## Mg3ZnO4 [Cmmm], +2% biaxial strain in the (001) plane, other dimensions held
B3LYP results
calculated minimum direct band gap: 5.447 eV

## Rb2KCl3 [P-3m1]
DD-RSH-CAM results
calculated minimum direct band gap: 8.711 eV